DFT results

formula; space group; case; functional; remark; result
La6GeSe5 (010) surface; C2/m; d_slab = 12.8 Å; PBEsol; -; density of states within about 0.2 eV of the Fermi level 0.554 states/eV per atom
SrAu3Sn3; Pmmn; (010) surface, 11.2 Å film; HSE06; -; density of states within about 0.2 eV of the Fermi level 0.279 states/eV per atom
ordered SrMg0.5Zn0.5 (110) surface; P4/mmm; d_slab = 11.0 Å; r2SCAN; doubtful; density of states within about 0.2 eV of the Fermi level 0.938 states/eV per atom
PdCu4Zn5 (110) surface; P4/mmm; d_slab = 6.3 Å; HSE06; -; density of states within about 0.2 eV of the Fermi level 0.268 states/eV per atom
Pt6Ni5Al (100) surface; C2/m; d_slab = 6.5 Å; r2SCAN; -; "density of states within about 0.2 eV of the Fermi level 0.892 states/eV per atom; spin polarisation near the Fermi level -52.16 %; largest spin moment on one atom 1.073 μB"
BaSbAs; P2_1/m; -; HISS; doubtful; density of states within about 0.2 eV of the Fermi level 0.220 states/eV per atom
CeIrGe3 (100) surface; I4mm; d_slab = 4.4 Å; v2-sregTM; -; "density of states within about 0.2 eV of the Fermi level 0.910 states/eV per atom; spin polarisation near the Fermi level 32.97 %; largest spin moment on one atom 0.808 μB"
β-thorium disilicide (11-20) surface; -; d_slab = 12.3 Å; GAM; -; density of states within about 0.2 eV of the Fermi level 0.672 states/eV per atom
NiIn2; Fddd; (010) surface, 7.0 Å film; LDA; -; density of states within about 0.2 eV of the Fermi level 0.586 states/eV per atom
CaCuBi; P-62m; -; r2SCAN+D3(BJ)-ATM; -; density of states within about 0.2 eV of the Fermi level 0.023 states/eV per atom
Pt2CuIn4 (10-11) surface; R-3m; d_slab = 7.4 Å; HSE06; -; density of states within about 0.2 eV of the Fermi level 0.349 states/eV per atom
Ti6In2N; Fm-3m; (111) surface, 14.3 Å film; HSE06; -; density of states within about 0.2 eV of the Fermi level 0.631 states/eV per atom